Computed values

Ba2P2O5 (No. 123), lattice parameters set to Ba2V2O5 values
functional: r2SCAN
average nearest-neighbor distance ⟨d_NN⟩: 2.126 angstrom
⟨d_NN⟩ (P site, 5-fold coordination): 1.939 angstrom

stannite CZGS (No. 121), shear strain of +1.5% between the [001] and [100] directions
functional: r2SCAN
average nearest-neighbor distance ⟨d_NN⟩: 2.272 angstrom
shortest bond length from Ge to its first coordination sphere: 2.252 angstrom
d_max from Ge to its first coordination shell: 2.258 angstrom

SrAg2Si2 (No. 139), +2% equibiaxial strain in (001), other strain components zero
functional: r2SCAN
average nearest-neighbor distance ⟨d_NN⟩: 2.678 angstrom
shortest bond length from Ag to its first coordination sphere: 2.667 angstrom
d_max from Ag to its first coordination shell: 2.667 angstrom

Y2Pd2O5 (No. 84), lattice parameters set to Y2Co2O5 values
functional: PBEsol
average nearest-neighbor distance ⟨d_NN⟩: 2.034 angstrom
⟨d_NN⟩ (Pd site, 4-fold coordination): 1.971 angstrom

VPtSe4 (No. 12), lattice parameters set to MnPtSe4 values
functional: r2SCAN+rVV10
average nearest-neighbor distance ⟨d_NN⟩: 2.522 angstrom
⟨d_NN⟩ (V site, 6-fold coordination): 2.532 angstrom

PtCoO2 delafossite, shear strain of +3.38% between the [1-100] and [0001] directions
functional: r2SCAN
average nearest-neighbor distance ⟨d_NN⟩: 1.918 angstrom
shortest bond length from O to its first coordination sphere: 1.891 angstrom
d_max from O to its first coordination shell: 2.001 angstrom

LiCuZnHfS4 (No. 16), +2% uniaxial deformation along [010], cell otherwise fixed
functional: HSE06
average nearest-neighbor distance ⟨d_NN⟩: 2.383 angstrom
shortest bond length from Li to its first coordination sphere: 2.427 angstrom
d_max from Li to its first coordination shell: 2.427 angstrom

Cu2NiAl3 (No. 123), lattice parameters set to Ru2NiAl3 values
functional: r2SCAN
average nearest-neighbor distance ⟨d_NN⟩: 2.540 angstrom
⟨d_NN⟩ (Cu site, 14-fold coordination): 2.739 angstrom

Rb3CrS4 (No. 217), lattice parameters set to Rb3CrSe4 values
functional: PBEsol
average nearest-neighbor distance ⟨d_NN⟩: 2.572 angstrom
average first-shell bond length around the S site: 2.127 angstrom

YbMn2Sn2 (No. 139), lattice parameters set to YbMn2Ge2 values
functional: PBEsol
average nearest-neighbor distance ⟨d_NN⟩: 2.524 angstrom
⟨d_NN⟩ (Sn site, 5-fold coordination): 2.424 angstrom

LaTlSeTe (No. 187), lattice parameters set to YTlSeTe values
functional: HSE06
average nearest-neighbor distance ⟨d_NN⟩: 3.102 angstrom
⟨d_NN⟩ (La site, 6-fold coordination): 3.061 angstrom

Bi2Al3P3S3 (No. 25), lattice parameters set to In2Al3P3S3 values
functional: r2SCAN
average nearest-neighbor distance ⟨d_NN⟩: 2.367 angstrom
⟨d_NN⟩ (Bi site, 4-fold coordination): 2.692 angstrom

pyrochlore indium disilicate, shear strain of +1.8% between the [001] and [110] directions
functional: HSE06
average nearest-neighbor distance ⟨d_NN⟩: 1.856 angstrom
shortest bond length from In to its first coordination sphere: 2.034 angstrom
d_max from In to its first coordination shell: 2.043 angstrom

In2AlAs3 (No. 8), lattice parameters set to In2AlSb3 values
functional: PBEsol
average nearest-neighbor distance ⟨d_NN⟩: 2.712 angstrom
⟨d_NN⟩ (As site, 8-fold coordination): 3.148 angstrom

CrMn2 (Fd-3m), on the lattice of WMn2
functional: r2SCAN
average nearest-neighbor distance ⟨d_NN⟩: 2.480 angstrom
⟨d_NN⟩ (Cr site, 16-fold coordination): 2.781 angstrom

Y2NiZn (No. 11), +1.6% uniaxial deformation along [001], cell otherwise fixed
functional: r2SCAN
average nearest-neighbor distance ⟨d_NN⟩: 2.759 angstrom
shortest bond length from Y to its first coordination sphere: 2.780 angstrom
d_max from Y to its first coordination shell: 3.167 angstrom

Mo3CrAl2C2 (P3m1), +2.25% shear strain between [1-100] and [11-20]
functional: r2SCAN
average nearest-neighbor distance ⟨d_NN⟩: 2.223 angstrom
shortest bond length from C to its first coordination sphere: 1.968 angstrom
d_max from C to its first coordination shell: 2.127 angstrom

ScAu4Sn (No. 216), lattice parameters set to ScCu4Sn values
functional: r2SCAN
average nearest-neighbor distance ⟨d_NN⟩: 2.634 angstrom
⟨d_NN⟩ (Au site, 6-fold coordination): 2.493 angstrom

Sc2HfTiRu2Co2 (No. 99), shear strain of +2.25% between the [001] and [110] directions
functional: r2SCAN
average nearest-neighbor distance ⟨d_NN⟩: 2.668 angstrom
shortest bond length from Ti to its first coordination sphere: 2.606 angstrom
d_max from Ti to its first coordination shell: 2.678 angstrom

SiC (silicon carbide) (No. 156), +2% equibiaxial strain in (11-20), other strain components zero
functional: PBEsol
average nearest-neighbor distance ⟨d_NN⟩: 1.903 angstrom
shortest bond length from Si to its first coordination sphere: 1.902 angstrom
d_max from Si to its first coordination shell: 1.928 angstrom

ZrNiGe (No. 62), +2% uniaxial deformation along [010], cell otherwise fixed
functional: r2SCAN
average nearest-neighbor distance ⟨d_NN⟩: 2.544 angstrom
shortest bond length from Zr to its first coordination sphere: 2.776 angstrom
d_max from Zr to its first coordination shell: 3.465 angstrom

MoFe2Pt3 (No. 123), -2.4% equibiaxial strain in (001), other strain components zero
functional: PBEsol
average nearest-neighbor distance ⟨d_NN⟩: 2.627 angstrom
shortest bond length from Fe to its first coordination sphere: 2.617 angstrom
d_max from Fe to its first coordination shell: 2.645 angstrom

Zr4NiGaN2 (P-6m2), on the lattice of Ti4NiGaN2
functional: r2SCAN
average nearest-neighbor distance ⟨d_NN⟩: 2.258 angstrom
⟨d_NN⟩ (Zr site, 3-fold coordination): 2.146 angstrom

Ga2AlB2N5 (No. 44), shear strain of +3.6% between the [010] and [001] directions
functional: r2SCAN
average nearest-neighbor distance ⟨d_NN⟩: 1.689 angstrom
shortest bond length from Ga to its first coordination sphere: 1.898 angstrom
d_max from Ga to its first coordination shell: 1.941 angstrom